Calculated properties

[LDA] VW2Si6 [C222], neutral C interstitial defect (C_i), 36-atom simulation cell: near-Fermi-level density of states (DOS, window half-width ≈ 0.4 eV) = 0.249 states/eV per atom
[optB88-vdW] rock-salt InP [Fm-3m] (remark: doubtful): near-Fermi-level density of states (DOS, window half-width ≈ 0.4 eV) = 0.434 states/eV per atom
[LDA] TaW3S7Se [Cm], neutral native W interstitial (W_i), 24-atom simulation cell (remark: doubtful: the average over energy may be far from the value at the Fermi level itself, and can even change the other way): near-Fermi-level density of states (DOS, window half-width ≈ 0.4 eV) = 0.206 states/eV per atom
[BEEF-vdW] Nb2Mo2S7Se [P3m1], Br substituting for S (site 1 of 7), 1 in 21: near-Fermi-level density of states (DOS, window half-width ≈ 0.4 eV) = 0.347 states/eV per atom
[GGA-PBEsol] NbTi2Si2C5 [P3m1], B incorporated on the C sublattice (B_C) (next to 3 Si and 1 Ti), 1/15 substitution: near-Fermi-level density of states (DOS, window half-width ≈ 0.4 eV) = 0.271 states/eV per atom
[GGA-PBEsol] NbWMo2 [Fm-3m]: near-Fermi-level density of states (DOS, window half-width ≈ 0.4 eV) = 0.494 states/eV per atom
[HSE06] Fe5Co3 [Im-3m]: near-Fermi-level density of states (DOS, window half-width ≈ 0.4 eV) = 0.242 states/eV per atom, spin polarization near the Fermi level = -23.45 %, largest on-site spin moment = 3.113 Bohr magnetons
[GAM] CeTeCl [P4/nmm]: near-Fermi-level density of states (DOS, window half-width ≈ 0.4 eV) = 2.339 states/eV per atom, spin polarization near the Fermi level = 96.11 %, largest on-site spin moment = 1.104 Bohr magnetons
[N12] Na2MnSnO4 [P2/m], neutral Mn vacancy (V_Mn), 32-atom simulation cell: near-Fermi-level density of states (DOS, window half-width ≈ 0.4 eV) = 0.103 states/eV per atom, spin polarization near the Fermi level = 24.51 %, total spin moment per cell = 12.79 Bohr magnetons, largest on-site spin moment = 4.233 Bohr magnetons
[BLYP] Fe2Ru3Co4Ni [Pm]: near-Fermi-level density of states (DOS, window half-width ≈ 0.4 eV) = 1.298 states/eV per atom, spin polarization near the Fermi level = -5.93 %, largest on-site spin moment = 2.531 Bohr magnetons
[r²SCAN] WMo2Al [P4_2/mmc], Re incorporated on the W sublattice (Re_W), 1/8 substitution: near-Fermi-level density of states (DOS, window half-width ≈ 0.4 eV) = 0.426 states/eV per atom
[HSE06] K2Sc2Bi2Se [I4/mmm], neutral Se vacancy (V_Se), 35-atom simulation cell: near-Fermi-level density of states (DOS, window half-width ≈ 0.4 eV) = 0.200 states/eV per atom